formula, symmetry, case, functional, remark, electrical resistivity at 300 K [uOhm cm], lab value
ordered LaSe0.75S0.25, "Pm-3m, No. 221", in the Y4Se3S lattice, DFT (PBEsol), -, 11.1, -
Ti2LiSb3, P-4m2, on the lattice of Ti2ZnSb3, r2SCAN meta-GGA, -, 101.1, -
NbMoCu2Al4, "P-4m2, No. 115", -, r2SCAN meta-GGA, -, 50.4, -
BaSrCa2Pt, "P4/mmm, No. 123", -, DFT (PBEsol), -, 32.9, -
MgRuPtAl, "F-43m, No. 216", -, DFT (PBEsol), -, 3.4, -
Pd2P, Fm-3m, -, r2SCAN meta-GGA, -, 22.9, -
MoRh2, "Cmcm, No. 63", in the MoPd2 lattice, DFT (PBEsol), -, 28.7, -
Zr2NbMoN4, "Pmm2, No. 25", -, DFT (PBEsol), -, 44.1, -
RhPt3, "P4/mmm, No. 123", -, DFT (PBEsol), -, 9.7, -
Mo3Ru5, P-6m2, -, DFT (PBEsol), -, 19.3, -
MgPt6Pd, "Fm-3m, No. 225", -, r2SCAN meta-GGA, -, 9.9, -
V4SiC2P, "P-6m2, No. 187", -, r2SCAN meta-GGA, -, 31.0, -
Ti3Zn2Al, "P4/mmm, No. 123", -, DFT (PBEsol), -, 27.0, -
NbRu3, "I4/mmm, No. 139", -, DFT (PBEsol), -, 15.8, -
Zr6PdSb, "Pm-3, No. 200", in the Ti6PdSb lattice, r2SCAN meta-GGA, -, 31.7, -
ZrTa2Nb3, P4/mmm, -, r2SCAN meta-GGA, doubtful, 50.0, -
TiCuGa2, "P4/mmm, No. 123", -, r2SCAN meta-GGA, -, 12.7, -
YScAgIn, "F-43m, No. 216", -, r2SCAN meta-GGA, -, 50.5, -
MgPd2Ga, "Cmcm, No. 63", -, DFT (PBEsol), -, 11.8, -
WMoRu3Ag3, "Amm2, No. 38", -, r2SCAN meta-GGA, -, 65.7, -
ScZrCu4Ga2, "P-6m2, No. 187", -, DFT (PBEsol), -, 23.5, -
ordered TiSi0.5Sn0.5, "I-4m2, No. 119", -, DFT (PBEsol), -, 36.6, -
NbTiB4, P6/mmm, on the lattice of ZrTiB4, DFT (PBEsol), -, 7.2, -
AgAl3, "Pmmm, No. 47", -, r2SCAN meta-GGA, -, 5.6, -
MgZr2N, "R3m, No. 160", -, r2SCAN meta-GGA, -, 32.3, -
ordered Hf0.25Zr0.75N, "Pm-3m, No. 221", -, r2SCAN meta-GGA, -, 14.7, -
BaPdAgIn, "R3m, No. 160", -, r2SCAN meta-GGA, -, 21.0, -
Sc3AlO, Pm-3m, -, DFT (PBEsol), -, 26.9, -
Ti2TaIr, "P4_2/mmc, No. 131", -, DFT (PBEsol), -, 53.6, -
Nb2SiSb3, "P-4m2, No. 115", -, r2SCAN meta-GGA, -, 52.3, -
LaPdGe, "P6_3/mmc, No. 194", -, r2SCAN meta-GGA, -, 75.8, -
Pd4Si, Cmmm, -, r2SCAN meta-GGA, -, 7.1, Pd4Si (amorphous): resistivity 102 μΩ cm (metallic glass)